First-principles data

With optB88-vdW, we obtain for $\mathrm{V_{Sn}}^{0}$ (next to 6 S) in a sheet of Sn$_2$PtS$_5$Se (27-atom cell, from the pure elements) (remark: doubtful: it includes the strain energy of another functional's geometry) a defect formation energy of 4.37 eV.